Relaxed structures from a DFT study of Cu on Si's site at the C core of the basal 90° Shockley partial in SiC (P63mc)

They can include metastable forms and reference structures, such as a clean host or a free molecule. Learned potentials proposed many of the starting structures, and made any amorphous part.

The defect in the dipole's cell (C448CuSi447, net moment 1 μB), relaxed in r2SCAN:
896
Lattice="19.5304 -20.1947 -1.4829 17.7455 20.1947 1.5496 0 0 12.3107" pbc="T T T"
C 7.011 -2.976 -0.099
Si 5.299 -2.296 -0.083
C 19.106 -17.971 -0.032
Si 20.906 -17.347 -0.03
C 20.987 -15.451 -0.008
C 15.691 -15.425 -0.014
Si 17.465 -14.803 -0.007
Si 22.78 -14.825 -0.001
C 17.501 -12.909 0.013
C 22.817 -12.918 0.024
Si 15.738 -12.278 0.013
Si 21.044 -12.286 0.021
Si 26.389 -12.304 0.046
C 10.429 -10.418 0.021
C 15.737 -10.398 0.031
C 21.052 -10.389 0.039
Si 13.964 -9.782 0.03
Si 19.273 -9.76 0.039
Si 24.619 -9.742 0.049
C 8.648 -7.956 0.003
C 13.942 -7.904 0.048
Si 10.42 -7.363 0.034
C 31.813 -5.314 0.027
Si 6.937 -4.858 -0.041
Si 28.179 -4.571 0.035
C 33.736 -2.81 -0.007
C 28.168 -2.598 0
Si 31.968 -2.148 -0.023
C 26.399 -10.387 0.051
C 19.25 -7.863 0.057
C 24.615 -7.825 0.063
C 29.973 -7.818 0.051
Si 15.696 -7.261 0.056
Si 21.021 -7.229 0.064
Si 26.399 -7.172 0.065
C 10.41 -5.514 0.057
C 15.643 -5.376 0.079
C 20.966 -5.337 0.084
C 26.383 -5.252 0.079
Si 12.134 -4.822 0.076
Si 17.391 -4.728 0.085
Si 22.736 -4.691 0.093
C 12.071 -2.931 0.118
C 17.273 -2.835 0.109
C 22.618 -2.798 0.122
Si 10.3 -2.416 0.131
Si 15.477 -2.219 0.116
Si 20.79 -2.186 0.115
Si 26.224 -2.073 0.131
C 15.242 -0.334 0.14
C 20.572 -0.303 0.134
Si 18.765 0.323 0.122
Si 13.41 0.28 0.178
Si 24.045 0.37 0.192
C 25.84 -0.219 0.299
C 9.77 -0.573 0.408
C 8.31 -0.571 1.101
C 29.622 -0.193 1.302
Si 7.865 -2.413 1.441
C 2.9 -0.325 1.439
Si 4.723 0.282 1.396
Si 31.413 0.386 1.425
C 4.946 2.183 1.438
Si 6.796 2.812 1.433
Si 18.248 -17.334 1.51
C 23.659 -15.466 1.536
C 18.331 -15.442 1.529
Si 14.835 -14.778 1.528
Si 20.113 -14.813 1.534
C 14.858 -12.895 1.548
Si 13.092 -12.274 1.549
Si 7.766 -7.355 1.535
C 7.777 -5.498 1.518
C 4.422 -2.908 1.467
C 30.999 -2.756 1.53
Si 2.705 -2.222 1.462
Si 34.67 -2.185 1.527
Si 29.208 -2.049 1.499
C 34.88 -0.292 1.49
Si 36.684 0.332 1.505
C 31.588 2.275 1.498
Si 33.362 2.881 1.512
Si 28.167 3.02 1.524
C 6.817 4.717 1.508
C 28.179 4.868 1.539
Si 29.949 5.449 1.538
C 12.208 9.786 1.55
Si 10.431 10.446 1.542
Si 15.776 10.408 1.549
C 15.799 12.31 1.53
C 21.099 12.279 1.534
Si 17.584 12.93 1.527
Si 22.872 12.882 1.535
Si 12.242 12.979 1.528
C 17.643 14.822 1.507
C 22.908 14.758 1.513
Si 19.434 15.446 1.503
Si 14.099 15.487 1.503
C 19.553 17.343 1.475
Si 17.811 17.993 1.473
C 20.153 -12.913 1.556
C 25.487 -12.928 1.581
Si 18.385 -12.284 1.556
Si 23.712 -12.288 1.569
C 13.088 -10.408 1.565
C 18.389 -10.394 1.574
C 23.724 -10.383 1.583
Si 11.314 -9.81 1.563
Si 16.614 -9.766 1.574
Si 21.942 -9.752 1.582
Si 27.292 -9.74 1.594
C 11.302 -7.948 1.573
C 16.588 -7.876 1.592
C 21.927 -7.848 1.6
C 27.296 -7.812 1.6
Si 13.053 -7.3 1.587
Si 18.352 -7.243 1.599
Si 23.706 -7.206 1.605
Si 29.08 -7.165 1.589
C 13.017 -5.425 1.611
C 18.293 -5.355 1.62
C 23.664 -5.307 1.625
C 29.092 -5.231 1.576
Si 9.54 -4.922 1.596
Si 14.749 -4.753 1.621
Si 20.052 -4.713 1.627
Si 30.924 -4.657 1.563
Si 25.444 -4.643 1.629
C 14.643 -2.859 1.65
Si 18.122 -2.201 1.648
C 10.503 2.101 1.631
C 15.935 2.202 1.64
C 21.248 2.229 1.641
C 26.43 2.389 1.636
Si 12.299 2.777 1.636
Si 17.699 2.837 1.633
Si 22.986 2.876 1.642
C 12.239 4.68 1.598
C 17.614 4.726 1.607
C 22.921 4.759 1.608
Si 8.631 5.308 1.555
Si 14.022 5.335 1.599
Si 19.378 5.364 1.604
Si 24.663 5.429 1.594
C 8.639 7.237 1.553
C 13.994 7.243 1.576
C 19.339 7.256 1.581
C 24.643 7.299 1.575
C 29.955 7.318 1.557
Si 12.208 7.874 1.567
Si 17.558 7.878 1.576
Si 22.869 7.891 1.577
Si 28.18 7.919 1.56
C 17.55 9.769 1.555
C 22.856 9.763 1.561
Si 21.089 10.393 1.555
Si 26.397 10.376 1.563
C 9.55 -3.085 1.654
C 19.931 -2.82 1.65
C 25.349 -2.743 1.666
Si 12.856 -2.264 1.665
Si 23.485 -2.155 1.666
C 12.533 -0.382 1.731
C 17.913 -0.316 1.661
C 23.216 -0.278 1.717
Si 16.097 0.31 1.669
Si 21.416 0.338 1.677
Si 10.652 0.206 1.855
Si 26.623 0.544 1.881
Si 7.445 0.242 2.723
Si 28.833 0.548 2.805
C 5.599 -0.366 2.897
C 19.105 -17.97 3.048
Si 20.904 -17.345 3.049
Si 6.928 -4.863 3.044
C 6.999 -2.992 2.992
Si 5.321 -2.263 2.982
C 32.238 -0.262 2.978
Si 2.058 0.321 2.976
Si 34.037 0.349 3.024
C 7.678 2.124 2.968
C 2.242 2.213 2.99
C 34.208 2.239 3.05
C 29.009 2.394 3.041
Si 4.06 2.829 2.98
Si 30.768 2.943 3.044
Si 5.929 5.354 3.039
C 14.976 14.842 3.046
C 20.284 14.797 3.048
Si 22.063 15.404 3.05
Si 16.778 15.464 3.042
C 16.895 17.362 3.018
C 20.985 -15.451 3.072
C 15.691 -15.425 3.063
Si 17.465 -14.803 3.071
Si 22.778 -14.825 3.078
C 17.501 -12.909 3.091
C 22.815 -12.918 3.102
Si 15.738 -12.278 3.091
Si 21.043 -12.286 3.1
Si 26.389 -12.304 3.124
C 10.429 -10.418 3.099
C 15.737 -10.398 3.108
C 21.052 -10.39 3.117
C 26.4 -10.388 3.13
Si 13.963 -9.781 3.107
Si 19.273 -9.76 3.117
Si 24.619 -9.743 3.127
C 8.648 -7.954 3.08
C 13.941 -7.902 3.123
C 19.25 -7.863 3.135
C 24.615 -7.826 3.141
C 29.973 -7.819 3.129
Si 10.42 -7.36 3.111
Si 15.696 -7.26 3.133
Si 21.022 -7.229 3.141
Si 26.399 -7.173 3.143
C 10.411 -5.509 3.132
C 31.813 -5.314 3.105
Si 28.179 -4.571 3.113
C 33.736 -2.81 3.072
C 28.168 -2.598 3.078
Si 31.968 -2.148 3.055
Si 9.538 2.703 3.129
C 9.528 4.637 3.113
C 14.935 4.71 3.143
C 20.275 4.736 3.147
C 25.545 4.831 3.134
C 30.813 4.816 3.071
Si 11.321 5.304 3.127
Si 16.709 5.353 3.14
Si 22.03 5.38 3.143
Si 27.301 5.464 3.089
C 11.312 7.227 3.106
C 16.671 7.251 3.118
C 21.995 7.265 3.12
C 27.295 7.325 3.098
Si 9.532 7.876 3.093
Si 14.886 7.875 3.112
Si 20.219 7.881 3.116
Si 25.52 7.91 3.11
C 9.538 9.797 3.082
C 14.883 9.774 3.092
C 20.207 9.764 3.097
C 25.511 9.77 3.104
Si 13.106 10.421 3.086
Si 18.437 10.401 3.091
Si 23.738 10.382 3.097
C 13.127 12.333 3.069
C 18.455 12.295 3.07
C 23.739 12.254 3.079
Si 14.92 12.946 3.065
Si 20.231 12.911 3.069
C 15.643 -5.376 3.155
C 20.967 -5.338 3.162
C 26.383 -5.252 3.157
Si 12.138 -4.821 3.154
Si 17.39 -4.728 3.162
Si 22.736 -4.691 3.17
C 12.08 -2.936 3.197
C 17.272 -2.835 3.184
C 22.618 -2.798 3.2
Si 10.318 -2.404 3.219
Si 15.475 -2.22 3.19
Si 20.791 -2.186 3.192
Si 26.224 -2.073 3.208
C 15.237 -0.334 3.211
C 20.572 -0.303 3.211
Si 18.766 0.323 3.198
C 13.24 2.171 3.184
C 18.603 2.215 3.176
C 23.866 2.26 3.187
Si 15.016 2.818 3.173
Si 20.355 2.85 3.175
Si 25.57 2.969 3.173
Si 13.403 0.279 3.251
Si 24.045 0.37 3.27
C 25.84 -0.219 3.376
C 9.883 -0.567 3.501
C 8.303 -0.558 4.125
C 29.622 -0.193 4.38
C 4.433 -2.88 4.534
Si 7.885 -2.39 4.507
Si 2.71 -2.216 4.536
C 2.925 -0.32 4.502
Si 4.748 0.295 4.458
Si 31.412 0.386 4.503
C 4.937 2.186 4.515
Si 6.773 2.782 4.514
C 17.997 19.89 4.532
Si 18.248 -17.333 4.589
C 23.659 -15.469 4.614
C 18.33 -15.441 4.607
Si 14.834 -14.778 4.606
Si 20.113 -14.812 4.614
C 14.858 -12.895 4.626
C 20.153 -12.913 4.634
Si 13.092 -12.274 4.627
Si 18.384 -12.284 4.634
Si 23.713 -12.292 4.646
C 13.088 -10.408 4.642
Si 11.313 -9.809 4.64
C 11.302 -7.947 4.649
Si 7.767 -7.354 4.614
C 7.779 -5.497 4.596
Si 30.924 -4.657 4.641
C 30.999 -2.756 4.607
Si 34.669 -2.185 4.606
Si 29.208 -2.049 4.577
C 34.878 -0.291 4.571
Si 36.681 0.333 4.586
C 31.588 2.275 4.576
Si 33.363 2.881 4.59
Si 28.167 3.02 4.601
C 6.819 4.689 4.573
C 28.179 4.868 4.617
Si 8.626 5.295 4.635
Si 29.949 5.449 4.615
C 8.637 7.228 4.63
C 29.955 7.318 4.635
Si 12.205 7.869 4.644
Si 28.18 7.919 4.638
C 12.207 9.783 4.627
C 17.55 9.77 4.633
C 22.856 9.763 4.639
Si 10.43 10.445 4.62
Si 15.776 10.408 4.627
Si 21.088 10.392 4.633
Si 26.397 10.377 4.641
C 15.799 12.31 4.607
C 21.098 12.278 4.612
Si 17.583 12.93 4.605
Si 22.87 12.878 4.615
Si 12.242 12.979 4.605
C 17.642 14.822 4.585
C 22.905 14.75 4.594
Si 19.432 15.447 4.582
Si 14.099 15.487 4.581
C 19.548 17.344 4.556
Si 17.807 17.994 4.554
C 25.489 -12.938 4.655
C 18.389 -10.394 4.651
C 23.725 -10.386 4.661
Si 16.614 -9.766 4.651
Si 21.942 -9.753 4.66
Si 27.292 -9.74 4.671
C 16.588 -7.876 4.669
C 21.927 -7.849 4.677
C 27.296 -7.812 4.678
Si 13.054 -7.301 4.664
Si 18.352 -7.243 4.676
Si 23.706 -7.207 4.683
Si 29.08 -7.165 4.666
C 13.019 -5.427 4.688
C 18.294 -5.355 4.697
C 23.664 -5.308 4.703
C 29.092 -5.231 4.654
Si 9.541 -4.917 4.671
Si 14.752 -4.754 4.698
Si 20.052 -4.713 4.704
Si 25.444 -4.643 4.707
C 9.555 -3.084 4.729
C 14.65 -2.861 4.728
C 19.931 -2.82 4.727
C 25.349 -2.743 4.744
Si 12.867 -2.262 4.744
Si 18.123 -2.202 4.724
Si 23.484 -2.156 4.743
C 17.914 -0.317 4.736
Si 16.099 0.309 4.743
C 10.508 2.09 4.712
C 15.935 2.201 4.716
C 21.247 2.229 4.719
C 26.43 2.389 4.714
Si 12.302 2.773 4.713
Si 17.699 2.837 4.71
Si 22.986 2.876 4.72
C 12.237 4.676 4.675
C 17.614 4.725 4.684
C 22.921 4.759 4.685
Si 14.021 5.334 4.675
Si 19.379 5.364 4.681
Si 24.663 5.429 4.672
C 13.992 7.242 4.653
C 19.339 7.256 4.659
C 24.643 7.299 4.653
Si 17.559 7.879 4.654
Si 22.869 7.891 4.655
C 12.57 -0.379 4.822
C 23.216 -0.278 4.795
Si 21.415 0.338 4.754
Si 10.703 0.191 4.941
Si 26.623 0.544 4.959
Si 7.482 0.219 5.795
Si 28.833 0.548 5.883
C 5.618 -0.359 5.963
Si 2.075 0.32 6.049
C 7.684 2.114 6.038
C 19.108 -17.97 6.126
Si 20.908 -17.346 6.129
C 20.987 -15.452 6.15
C 15.691 -15.425 6.141
Si 17.465 -14.802 6.149
Si 6.935 -4.852 6.12
C 7.014 -2.978 6.066
Si 5.334 -2.255 6.057
Si 31.967 -2.148 6.133
C 32.238 -0.262 6.056
Si 34.036 0.349 6.103
C 2.244 2.213 6.068
C 34.208 2.239 6.128
C 29.009 2.394 6.119
Si 4.058 2.828 6.063
Si 30.768 2.943 6.122
C 30.813 4.816 6.149
Si 5.931 5.341 6.113
C 13.127 12.332 6.147
C 18.457 12.297 6.148
Si 14.92 12.946 6.143
Si 20.234 12.915 6.147
C 14.975 14.842 6.124
C 20.288 14.803 6.125
Si 22.068 15.417 6.122
Si 16.778 15.465 6.121
C 16.894 17.362 6.098
Si 22.78 -14.828 6.158
C 17.501 -12.909 6.169
C 22.816 -12.921 6.18
Si 15.738 -12.278 6.168
Si 21.043 -12.286 6.178
Si 26.39 -12.307 6.2
C 10.429 -10.418 6.176
C 15.737 -10.398 6.186
C 21.053 -10.39 6.195
C 26.4 -10.389 6.206
Si 13.964 -9.782 6.184
Si 19.273 -9.76 6.194
Si 24.62 -9.744 6.204
C 8.648 -7.954 6.158
C 13.942 -7.904 6.2
C 19.25 -7.863 6.212
C 24.615 -7.826 6.219
C 29.973 -7.819 6.206
Si 10.42 -7.359 6.187
Si 15.697 -7.261 6.21
Si 21.022 -7.23 6.219
Si 26.399 -7.173 6.22
C 10.412 -5.509 6.208
C 15.645 -5.377 6.232
C 20.966 -5.338 6.239
C 26.382 -5.252 6.235
C 31.812 -5.314 6.182
Si 12.14 -4.824 6.23
Si 17.392 -4.728 6.239
Si 22.736 -4.691 6.248
Si 28.179 -4.571 6.191
C 33.735 -2.81 6.15
C 28.168 -2.598 6.156
Si 9.545 2.696 6.206
C 9.529 4.631 6.191
C 14.936 4.711 6.22
C 20.275 4.736 6.225
C 25.545 4.83 6.211
Si 11.321 5.301 6.205
Si 16.71 5.353 6.218
Si 22.03 5.38 6.22
Si 27.301 5.464 6.167
C 11.311 7.225 6.184
C 16.671 7.252 6.195
C 21.995 7.265 6.197
C 27.295 7.325 6.175
Si 9.531 7.872 6.17
Si 14.885 7.874 6.189
Si 20.219 7.881 6.194
Si 25.52 7.91 6.188
C 9.538 9.795 6.159
C 14.883 9.774 6.169
C 20.207 9.765 6.175
C 25.511 9.77 6.181
Si 13.105 10.42 6.163
Si 18.438 10.402 6.169
Si 23.738 10.382 6.175
C 23.74 12.254 6.158
C 12.086 -2.938 6.273
C 17.278 -2.836 6.261
C 22.618 -2.798 6.277
Si 10.324 -2.409 6.294
Si 15.484 -2.22 6.267
Si 20.79 -2.187 6.27
Si 26.223 -2.073 6.286
C 15.256 -0.335 6.291
C 20.571 -0.304 6.288
Si 13.434 0.278 6.33
Si 18.764 0.322 6.276
Si 24.045 0.37 6.348
C 13.246 2.171 6.263
C 18.603 2.214 6.254
C 23.866 2.26 6.265
Si 15.019 2.819 6.251
Si 20.355 2.85 6.253
Si 25.569 2.969 6.251
C 25.839 -0.219 6.454
C 9.897 -0.573 6.575
C 8.325 -0.552 7.2
C 29.621 -0.193 7.458
Si 4.77 0.293 7.537
C 4.443 -2.876 7.61
Si 7.896 -2.38 7.59
Si 2.717 -2.216 7.614
C 2.941 -0.32 7.579
C 34.882 -0.291 7.647
Si 31.412 0.387 7.581
C 4.946 2.184 7.594
Si 6.78 2.78 7.592
C 6.822 4.686 7.648
C 19.555 17.347 7.632
Si 17.811 17.995 7.631
C 18.009 19.891 7.607
Si 18.248 -17.333 7.666
C 23.663 -15.473 7.693
C 18.331 -15.442 7.685
Si 14.834 -14.778 7.683
Si 20.113 -14.813 7.691
C 14.858 -12.895 7.704
C 20.153 -12.913 7.712
C 25.489 -12.935 7.73
Si 13.092 -12.274 7.704
Si 18.385 -12.284 7.711
Si 23.714 -12.291 7.723
C 13.089 -10.408 7.72
C 18.389 -10.394 7.729
C 23.725 -10.385 7.739
Si 11.314 -9.81 7.717
Si 16.614 -9.766 7.729
Si 21.942 -9.753 7.738
Si 27.292 -9.74 7.748
C 11.303 -7.949 7.726
C 16.588 -7.876 7.747
Si 7.767 -7.352 7.691
Si 13.056 -7.304 7.74
Si 29.08 -7.165 7.744
C 7.78 -5.495 7.673
C 29.092 -5.231 7.731
Si 9.543 -4.92 7.747
Si 30.924 -4.657 7.718
C 30.998 -2.756 7.685
Si 34.67 -2.185 7.683
Si 29.208 -2.049 7.655
Si 36.687 0.333 7.662
C 31.587 2.275 7.653
Si 33.362 2.882 7.668
Si 28.166 3.02 7.679
C 28.179 4.868 7.694
Si 8.629 5.294 7.713
Si 24.663 5.429 7.749
Si 29.949 5.45 7.693
C 8.638 7.226 7.708
C 13.993 7.242 7.73
C 19.339 7.256 7.736
C 24.643 7.299 7.731
C 29.955 7.319 7.712
Si 12.205 7.869 7.721
Si 17.559 7.879 7.731
Si 22.869 7.891 7.733
Si 28.18 7.919 7.715
C 12.207 9.782 7.704
C 17.551 9.77 7.711
C 22.856 9.763 7.716
Si 10.431 10.444 7.697
Si 15.777 10.408 7.704
Si 21.089 10.394 7.71
Si 26.398 10.377 7.719
C 15.8 12.31 7.685
C 21.1 12.281 7.689
Si 17.585 12.931 7.683
Si 22.872 12.884 7.69
Si 12.242 12.979 7.683
C 17.644 14.824 7.663
C 22.909 14.761 7.668
Si 14.099 15.487 7.659
Si 19.435 15.45 7.659
C 21.927 -7.848 7.755
C 27.296 -7.812 7.755
Si 18.352 -7.243 7.754
Si 23.706 -7.207 7.761
C 13.023 -5.433 7.762
C 18.294 -5.355 7.775
C 23.664 -5.308 7.78
Si 14.755 -4.756 7.775
Si 20.052 -4.713 7.783
Si 25.444 -4.642 7.784
C 9.563 -3.089 7.806
C 14.659 -2.863 7.803
C 19.932 -2.82 7.806
C 25.349 -2.743 7.822
Si 12.879 -2.268 7.818
Si 18.123 -2.202 7.804
Si 23.484 -2.156 7.821
C 17.916 -0.317 7.817
Si 16.103 0.308 7.826
Si 21.415 0.338 7.832
C 10.516 2.083 7.79
C 15.936 2.201 7.796
C 21.247 2.229 7.797
C 26.43 2.389 7.791
Si 12.306 2.774 7.79
Si 17.699 2.837 7.788
Si 22.986 2.876 7.797
C 12.239 4.676 7.752
C 17.614 4.725 7.762
C 22.92 4.759 7.763
Si 14.022 5.334 7.753
Si 19.379 5.364 7.759
C 12.596 -0.383 7.89
C 23.215 -0.278 7.872
Si 10.747 0.179 8.001
Si 26.622 0.544 8.036
Si 7.501 0.249 8.87
Si 28.832 0.548 8.961
C 7.02 -2.974 9.148
Si 5.342 -2.258 9.14
C 5.647 -0.361 9.052
C 32.238 -0.262 9.133
Si 2.084 0.32 9.126
C 7.695 2.126 9.122
C 2.251 2.211 9.147
Si 4.072 2.821 9.149
C 19.107 -17.971 9.202
Si 20.908 -17.347 9.205
C 20.988 -15.452 9.226
C 15.691 -15.425 9.219
Si 17.465 -14.802 9.226
Si 22.782 -14.827 9.234
C 17.501 -12.909 9.246
Si 15.738 -12.278 9.246
C 8.649 -7.955 9.235
Si 6.939 -4.852 9.2
C 33.736 -2.81 9.227
C 28.168 -2.598 9.234
Si 31.968 -2.148 9.21
Si 34.037 0.349 9.179
C 34.208 2.239 9.205
C 29.009 2.394 9.196
Si 30.768 2.943 9.199
C 30.813 4.816 9.227
Si 5.934 5.342 9.191
Si 27.301 5.465 9.244
Si 9.533 7.874 9.247
C 9.538 9.797 9.236
C 14.883 9.774 9.246
Si 13.106 10.421 9.239
Si 18.438 10.403 9.246
C 13.127 12.333 9.224
C 18.458 12.298 9.225
C 23.74 12.255 9.233
Si 14.92 12.946 9.22
Si 20.235 12.916 9.224
C 14.976 14.842 9.201
C 20.291 14.805 9.202
Si 22.073 15.42 9.199
Si 16.779 15.465 9.198
C 16.896 17.363 9.174
C 22.817 -12.919 9.257
Si 21.044 -12.286 9.255
Si 26.39 -12.305 9.277
C 10.429 -10.418 9.253
C 15.737 -10.398 9.264
C 21.053 -10.39 9.272
C 26.4 -10.388 9.284
Si 13.964 -9.782 9.263
Si 19.273 -9.76 9.272
Si 24.619 -9.743 9.282
C 13.941 -7.903 9.28
C 19.25 -7.863 9.29
C 24.615 -7.826 9.296
C 29.973 -7.818 9.283
Si 10.421 -7.362 9.264
Si 15.696 -7.261 9.289
Si 21.021 -7.229 9.297
Si 26.399 -7.173 9.298
C 10.416 -5.513 9.284
C 15.644 -5.377 9.312
C 20.966 -5.338 9.317
C 26.382 -5.252 9.312
C 31.813 -5.314 9.26
Si 12.15 -4.835 9.307
Si 17.391 -4.728 9.318
Si 22.736 -4.691 9.326
Si 28.179 -4.572 9.268
C 12.112 -2.958 9.347
C 17.276 -2.836 9.342
Si 15.481 -2.221 9.348
Si 20.79 -2.187 9.348
C 13.244 2.171 9.342
C 18.603 2.214 9.332
C 23.866 2.26 9.343
Si 9.55 2.701 9.283
Si 15.019 2.819 9.329
Si 20.355 2.85 9.33
Si 25.569 2.969 9.328
C 9.532 4.634 9.268
C 14.936 4.711 9.297
C 20.275 4.736 9.303
C 25.545 4.83 9.289
Si 11.323 5.303 9.283
Si 16.71 5.353 9.295
Si 22.03 5.38 9.298
C 11.313 7.227 9.262
C 16.672 7.252 9.273
C 21.995 7.265 9.275
C 27.295 7.325 9.253
Si 14.886 7.875 9.266
Si 20.219 7.882 9.272
Si 25.52 7.91 9.265
C 20.207 9.765 9.252
C 25.511 9.77 9.258
Si 23.738 10.382 9.252
C 22.618 -2.798 9.355
Si 10.361 -2.451 9.365
Si 26.223 -2.074 9.364
C 15.25 -0.335 9.375
C 20.572 -0.303 9.367
Si 13.424 0.279 9.412
Si 18.766 0.322 9.355
Si 24.044 0.37 9.425
C 25.839 -0.219 9.532
C 9.966 -0.62 9.597
C 8.503 -0.675 10.04
C 29.622 -0.194 10.535
Si 4.792 0.278 10.631
Si 18.248 -17.334 10.742
C 7.782 -5.502 10.749
C 4.433 -2.898 10.679
Si 7.919 -2.371 10.671
Si 2.715 -2.222 10.69
Si 29.208 -2.049 10.732
C 2.94 -0.327 10.658
C 34.882 -0.291 10.723
Si 36.687 0.332 10.737
Si 31.412 0.386 10.658
C 4.963 2.175 10.683
C 31.588 2.275 10.731
Si 6.813 2.778 10.699
Si 33.362 2.881 10.745
C 6.823 4.7 10.722
C 17.645 14.823 10.74
C 22.913 14.758 10.743
Si 19.435 15.449 10.736
Si 14.099 15.487 10.736
C 19.555 17.346 10.707
Si 17.813 17.995 10.707
C 18.013 19.89 10.683
C 23.663 -15.47 10.768
C 18.331 -15.442 10.762
Si 14.834 -14.778 10.761
Si 20.114 -14.813 10.768
C 14.858 -12.895 10.781
C 20.153 -12.913 10.789
C 25.49 -12.932 10.809
Si 13.092 -12.274 10.782
Si 18.385 -12.284 10.789
Si 23.714 -12.29 10.801
C 13.088 -10.408 10.798
C 18.389 -10.394 10.807
C 23.725 -10.384 10.816
Si 11.313 -9.81 10.796
Si 16.614 -9.766 10.807
Si 21.942 -9.752 10.815
Si 27.292 -9.739 10.826
C 11.302 -7.948 10.805
C 16.588 -7.876 10.825
C 21.927 -7.848 10.833
C 27.296 -7.812 10.833
Si 7.767 -7.357 10.768
Si 13.054 -7.304 10.822
Si 18.351 -7.243 10.832
Si 23.706 -7.206 10.838
Si 29.08 -7.165 10.821
C 13.02 -5.431 10.848
C 29.092 -5.231 10.809
Si 9.545 -4.93 10.826
Si 30.924 -4.657 10.796
C 30.999 -2.756 10.763
Si 34.671 -2.185 10.759
Si 28.166 3.02 10.757
C 12.239 4.678 10.83
C 17.614 4.725 10.84
C 22.921 4.759 10.841
C 28.179 4.868 10.772
Si 8.633 5.303 10.793
Si 14.022 5.334 10.83
Si 19.379 5.364 10.837
Si 24.663 5.429 10.827
Si 29.949 5.449 10.771
C 8.639 7.234 10.784
C 13.994 7.242 10.807
C 19.339 7.256 10.814
C 24.643 7.299 10.808
C 29.955 7.319 10.79
Si 12.208 7.874 10.798
Si 17.559 7.879 10.809
Si 22.869 7.892 10.81
Si 28.18 7.919 10.793
C 12.208 9.786 10.78
C 17.55 9.77 10.788
C 22.856 9.763 10.794
Si 10.431 10.446 10.774
Si 15.777 10.408 10.782
Si 21.089 10.394 10.788
Si 26.398 10.377 10.796
C 15.8 12.31 10.762
C 21.101 12.28 10.767
Si 17.585 12.931 10.76
Si 22.873 12.882 10.767
Si 12.242 12.979 10.76
C 18.293 -5.355 10.854
C 23.664 -5.307 10.858
Si 14.752 -4.755 10.856
Si 20.052 -4.713 10.86
Si 25.444 -4.643 10.862
C 9.571 -3.106 10.879
C 14.65 -2.861 10.886
C 19.931 -2.82 10.884
C 25.349 -2.743 10.9
Si 12.866 -2.266 10.901
Si 18.123 -2.202 10.882
Si 23.484 -2.156 10.899
C 17.914 -0.316 10.896
Si 16.1 0.309 10.905
Si 21.415 0.338 10.91
C 10.505 2.091 10.868
C 15.935 2.202 10.874
C 21.247 2.229 10.875
C 26.43 2.389 10.869
Si 12.302 2.773 10.868
Si 17.699 2.837 10.867
Si 22.986 2.876 10.875
C 12.559 -0.38 10.977
C 23.216 -0.278 10.95
Si 10.681 0.198 11.088
Si 26.623 0.544 11.114
Si 28.833 0.548 12.038
Cu 7.253 0.391 12.121
C 5.497 -0.46 12.19
C 32.238 -0.262 12.21
Si 2.075 0.317 12.204
C 2.248 2.209 12.221
C 7.746 2.278 12.232
Si 4.067 2.823 12.221
Si 34.037 0.349 12.256
C 34.208 2.239 12.282
C 29.009 2.394 12.274
Si 30.768 2.943 12.277
C 9.555 4.673 12.347
C 30.813 4.816 12.304
Si 5.935 5.346 12.269
Si 27.301 5.465 12.322
C 11.32 7.239 12.339
C 27.295 7.325 12.331
Si 9.535 7.877 12.325
Si 14.886 7.875 12.344
Si 20.219 7.881 12.349
Si 25.52 7.91 12.343
C 9.539 9.799 12.314
C 14.882 9.774 12.324
C 20.207 9.765 12.33
C 25.511 9.77 12.336
Si 13.106 10.422 12.318
Si 18.438 10.401 12.324
Si 23.738 10.382 12.33
C 13.127 12.333 12.302
C 18.457 12.296 12.303
C 23.74 12.254 12.311
Si 14.92 12.946 12.298
Si 20.233 12.913 12.302
C 14.976 14.842 12.279
C 20.287 14.8 12.279
Si 22.068 15.409 12.271
Si 16.779 15.465 12.275
C 16.896 17.362 12.25
C 13.24 2.172 12.42
C 18.603 2.215 12.41
C 23.866 2.26 12.42
Si 9.542 2.746 12.36
Si 15.016 2.819 12.407
Si 20.355 2.85 12.408
Si 25.57 2.969 12.406
C 14.935 4.711 12.376
C 20.275 4.736 12.38
C 25.545 4.831 12.367
Si 11.33 5.321 12.36
Si 16.709 5.353 12.373
Si 22.03 5.38 12.376
C 16.671 7.252 12.35
C 21.995 7.265 12.353
C 18.007 19.889 13.758
